Calculations on an atomically thin sheet of orthorhombic zirconium(II) iodide [Pmn21] (2L) with HSE06@PBE (remark: doubtful: the result may have an error that comes from the set-up or the analysis) yield a CBM depth below vacuum of 3.33 eV. Calculations on Cl substituting for O (next to 2 Ta and 1 W) in TaWO4 [Cmmm] (1 in 16) with r2SCAN yield an average DOS within approximately ±0.4 eV of the Fermi level of 0.439 states/eV per atom. With HSE06@PBE, we obtain for the (010) surface of GaAl4P4As [Cm] (3.9 Å film) a calculated band gap E_g of 2.90 eV. Calculations on an atomically thin sheet of rhombohedral BiSbSe3 [R3m] (1L) with LDA yield a cleavage energy of 0.29 J m-2. With PBEsol, we obtain for the tetragonal Al2CoRu (110) surface [P4/mmm] (film thickness 6.2 Å) an average DOS within approximately ±0.2 eV of the Fermi level of 1.088 states/eV per atom. With PBE, we obtain for the cubic lithium zinc nitride (110) surface [F-43m] (film thickness 7.0 Å) an average nearest-neighbor distance ⟨d_NN⟩ of 1.997 Å, a separation of the film's two opposite outermost atomic planes of 7.426 Å and a min. internuclear distance of 1.961 Å. With HSE06, we obtain for orthorhombic ReW2TaSe8 [Pmm2] a largest local spin magnetic moment μ_spin of 0.318 μB. Calculations on the (11-20) surface of Sn2Si3C4Ge [P3m1] (5.2 Å film) with LDA yield a workfunction of 4.83 eV.